Simulation summary

SnHgCdS₄ (I4̄) / PET-OMat-S (machine-learned potential) / shear modulus (VRH average): 14.76 GPa / Hill-averaged Young's modulus: 37.38 GPa / elastic stiffness constant C11: 40.34 GPa / elastic stiffness constant C12: 25.67 GPa / elastic stiffness constant C13: 18.45 GPa / elastic stiffness constant C33: 36.50 GPa
Pb3SnTi2O9 (P4mm) / LAK / effective mass of electrons: 0.87 m_0
In₂CuNi (P2/m) / MACE-MPA-0 (machine-learned potential) (remark: without LO-TO splitting) / maximum zone-center phonon frequency (no LO-TO splitting): 215 cm⁻¹
HfSi₅Ge₅C (Cm) / PBEsol (remark: doubtful: the gap is so narrow that the bands may be crossed or inverted) / computed bandgap energy: 0.04 eV
Y₄As₂Se₃ (P6̄m2) / MACE-MPA-0+D3(BJ) (machine-learned potential) (remark: without LO-TO splitting) / maximum zone-center phonon frequency (no LO-TO splitting): 229 cm⁻¹
AgCo₃ (P6̄m2) / EAM (force field) (remark: without LO-TO splitting) / maximum zone-center phonon frequency (no LO-TO splitting): 296 cm⁻¹
Chevrel-phase Mo₆NdSe₈ / PBEsol / highest spin moment of any atom: 3.113 Bohr magnetons
Ti₂HfPb₃O₉ (P4mm) / PBE / volume: 14.3 A^3/atom
AlBN₂ (R3m), external pressure of 10 GPa / rev-vdW-DF2 / computed lowest direct band-gap energy E_dir: 4.060 eV
Sn₃S₄Se₂ (P3̄m1), P3̄m1 chemical order, 33% hetero-pairs / PET-MAD-S 1.6+D3(BJ) (machine-learned potential) / volume: 23.9 A^3/atom
Nb₂C (P3̄m1), sheared by +1.5% between the [112̄0] and [0001] axes / PET-OMAD-S (machine-learned potential) / energy relative to the unstrained structure: 0.357 meV/atom / σ_shear: 0.510 GPa
GaInBSb₃ (Cm), uniaxial strain ε = -1% along [010] / optB88-vdW / N(E) within ~0.4 eV of EF: 0.119 states/eV per atom
CdZn₃S₂SeTe (Cm), (001) in-plane biaxial strain of +1% / r²SCAN / maximum distance from Te to its first-shell neighbors: 2.735 Å / perpendicular strain ε⊥ along the (001) normal: -0.865 %
GeSiO4 (P21), +0.8% biaxial strain in the (001) plane / PBEsol / volume: 15.0 A^3/atom
Ti₃SnN₄Cl₄ (Cmm2) / PET-OMat-S+D3(BJ) (machine-learned potential) / bulk modulus: 45 GPa
Pb₂F₂ClBr (P4mm), uniaxial strain ε = -3% along [100] / PBE / softest optical mode frequency at q = 0 (negative if unstable): 27.22 cm⁻¹ / average high-frequency dielectric constant: 4.734 / directionally averaged long-wavelength refractive index: 2.176